Calculated properties

When the Cu form of B-substituted siliceous chabazite containing 2 Ge is calculated with PBE-D4, the −ΔE_ads(CO) is 171 kJ/mol, the −ΔE_ads(N2) is 88.8 kJ/mol, the −ΔE_ads(CO2) is 40.5 kJ/mol and the largest free sphere diameter is 3.2 angstrom.